Computed values

compound & case & functional & adsorption-induced deformation energy of the surface [eV] & adsorbate distortion energy [eV] & interaction energy of the deformed adsorbate and surface [eV] & nonlocal dispersion component of E$_{ads}$ [eV] \\
\hline
Ti(NMe2)4 adsorbed on Si(110), with one H on each top Si atom & undissociated, 0.80 molecules/nm² & r2SCAN+rVV10 & 0.01 & 0.04 & -0.59 & -0.45 \\